First-principles data

Calculations on gaseous WCl5(AsH3) with PBE0-D3(BJ) yield a shortest W-Cl distance (centre to ligand) of 2.259 Å, a longest W-Cl distance (centre to ligand) of 2.321 Å, a W-As distance (centre to ligand) of 2.687 Å, an intrinsic atomic orbital charge on the central W of 1.18 e and a Bader charge on the central W of 2.27 e.
With ωB97X-D3(BJ), we obtain for gaseous WCl5(NEtMe)⁻ (doublet, anion of: pentachloro(ethylmethylamido)tungsten) a shortest W-Cl distance (center to ligand) of 2.351 Å, a longest W-Cl distance (center to ligand) of 2.407 Å, a W-N distance of 1.934 Å, a smallest Cl-W-Cl angle of 88 degrees, a largest Cl-W-Cl angle of 178 degrees and a smallest Cl-W-N angle of 90 degrees.
Calculations on gaseous WCl5 with PBE0-D3(BJ) (remark: spin-orbit coupling is treated only roughly) yield a shortest W-Cl distance (centre to ligand) of 2.219 Å, a longest W-Cl distance (centre to ligand) of 2.300 Å, an intrinsic atomic orbital charge on the central W of 1.24 e and a Bader charge on the central W of 2.30 e.
With ωB97X-D3(BJ), we obtain for gaseous WCl4Br⁻ (triplet, anion of: bromotetrachlorotungsten) a shortest W-Cl distance (center to ligand) of 2.280 Å, a longest W-Cl distance (center to ligand) of 2.387 Å, a W-Br distance of 2.536 Å, a smallest Br-W-Cl angle of 90 degrees, a largest Br-W-Cl angle of 180 degrees and a smallest Cl-W-Cl angle of 90 degrees.
Calculations on gaseous WCl5(AsH3)⁺ (singlet, cation of: (arsine)pentachlorotungsten) with ωB97X-D3(BJ) yield a shortest W-Cl distance (center to ligand) of 2.203 Å, a longest W-Cl distance (center to ligand) of 2.251 Å, a W-As distance of 2.668 Å, a smallest As-W-Cl angle of 79 degrees, a largest As-W-Cl angle of 177 degrees and a smallest Cl-W-Cl angle of 89 degrees.